Calculated properties

Within WC, the (0001) Ga2Se3 surface (R-3c) (8.8 Å film) is found to have an electron affinity (EA) of 5.47 eV. Within HSE06@PBE, the (100) surface of Na5Cl3Br2 (C2/m) (4.5 Å film) is found to have an electron affinity (EA) of 1.66 eV. the (100) BaZnOS surface (Cmcm) (7.8 Å film) was studied in revTPSS, where its electron affinity (EA) equals 2.30 eV. the (010) TiSnO4 surface (Cmmm) (13.4 Å film) was studied in r²SCAN, where its electron affinity (EA) equals 5.46 eV. the (11-20) GeSiC2 surface (R3m) (9.5 Å film, hydrogen-capped) was studied in BLYP+D3, where its electron affinity (EA) equals 2.12 eV. Within LDA, a sheet of Bi2Sb4Te9 (Cm) (1 layer) is found to have an electron affinity (EA) of 4.39 eV. A sheet of HfPtS2Se2 (Pm) (1 layer) was studied in HSE06@PBE (remark: doubtful), where its electron affinity (EA) equals 4.97 eV. Within PBEsol+D3(BJ), a sheet of Ge5SiAsP5 (Cm) (3 layers) (remark: doubtful) is found to have an electron affinity (EA) of 4.41 eV. The (11-20) surface of BeGeAs2 (R3m) (9.7 Å film) was studied in GGA-PBE, where its electron affinity (EA) equals 4.81 eV. Within WC, neutral Ge_{Zn} in a sheet of ZnGeCl6 (32-atom cell) is found to have an electron affinity (EA) of 5.13 eV. the (11-20) Ga3AlSb4 surface (P3m1) (8.6 Å film) was studied in GGA-PBEsol, where its electron affinity (EA) equals 3.97 eV. A sheet of Sb2Se2Te was studied in GGA-PBE, where its electron affinity (EA) equals 4.80 eV. Within GGA-PBEsol, the (11-20) ZnPtAs2 surface (R3m) (4.0 Å film) is found to have an electron affinity (EA) of 4.61 eV. the (111) vacancy-ordered double perovskite Rb2SnBr6 surface (18.4 Å film) was studied in PBE0@PBE, where its electron affinity (EA) equals 4.34 eV. Within GGA-PBEsol, the (100) anti-K2NiF4-type Ca4P2O surface (11.1 Å film) is found to have an electron affinity (EA) of 2.73 eV. Within r²SCAN, the (010) MgPbS2 surface (Pmmn) (17.1 Å film) is found to have an electron affinity (EA) of 2.94 eV.